Calculated properties

Formula	Space group	System	Functional	Result
Cu2Zn0.5Fe0.5GeS4	I-42m	randomly substituted solid solution	r2SCAN	average magnitude of the local Fe spin moment (atomic spheres) 3.21 Bohr magnetons
Ni2.25Fe0.75P	I-4	randomly substituted solid solution	r2SCAN	average magnitude of the local Ni spin moment (atomic spheres) 0.14 Bohr magnetons; average magnitude of the local Fe spin moment (atomic spheres) 2.52 Bohr magnetons